Simulation summary

zirconium sulfide (ZrS3) (space group P21/m, monoclinic), Co_S (site 1 of 3), 1 of 24 replaced by hybrid DFT (HSE06) (remark: doubtful) => computed largest energy gap near the Fermi level 0.529 eV; vs expt.: undoped ZrS3 (ZrSe3 type, P21/m): optical gap 2.2 eV (optical absorption)
InGa3Te3S (space group P3m1, trigonal), neutral In_S, supercell of 32 atoms by HSE06+D3(BJ) (remark: doubtful: a missing or small moment may come from starting with too little spin, or none) => computed largest energy gap near the Fermi level 0.306 eV, computed E_gap (HOMO-LUMO) 0.000 eV, cell spin magnetic moment 0.000 μ_B, max. atomic spin moment ms 0.000 μ_B